DFT results

VSbO5 (space group P2_12_12_1, no. 19) by hybrid DFT (HSE06) -> calculated band gap E_g 3.88 eV
MgTiN2(10-14) (space group R-3m, no. 166) by DFT (r2SCAN) -> surface energy per unit area 1.21 J/m2
Tl3AsSe3 (thallium arsenic selenide) (space group R3m, no. 160) by r2SCAN+rVV10 -> elastic shear modulus 8 GPa, Young's modulus 21 GPa
ScB2 (scandium diboride) (space group I4_1/amd, no. 141), (110) slab by DFT (r2SCAN) -> E_vac − E_F 3.59 eV [observed: ScB2 (P6/mmm): work function 2.9 eV (298 K)]
Y6Zr3O13Cl2F2 (space group R-3m, no. 166) by r2SCAN+rVV10 -> theoretical density 5.20 g/cm3, signed distance to the hull of all other phases (positive above) 92 meV/atom, cohesive energy of the solid 7.08 eV/atom
ScClF2 (space group Cmcm), (010) surface by HSE06, as a correction to r2SCAN+rVV10 -> ionization potential from the HSE06 hybrid functional 9.33 eV, electron affinity χ of the lowest-energy surface calculated with HSE06 3.77 eV
Ca2SiO4 (space group R-3) by hybrid DFT (HSE06) -> calculated minimum direct band gap 5.79 eV
Y4O4NF (space group P-3m1, no. 164) by r2SCAN+rVV10 -> magnetic moment per atom 0.00 μB/atom
Ta2SiC3 (space group R3m, no. 160), dilute Cu impurity by DFT (r2SCAN) -> ΔH_sol(Cu) 0.28 eV, enthalpy of dissolution per Cu atom at saturation 0.28 eV, relaxation volume of the Cu solute -0.2 Å³, solution enthalpy difference (at saturation minus from the element) 0.00 eV
Ta2Si3As (space group P3_112, no. 151) by DFT (r2SCAN) -> bulk elastic modulus 180 GPa
SrHf2(CN2)5 (space group Pmmm) by DFT (r2SCAN) -> cell volume per atom 15.3 Å^3/atom
spinel HgAl2S4 by r2SCAN+rVV10 -> magnetic moment per atom 0.00 μB/atom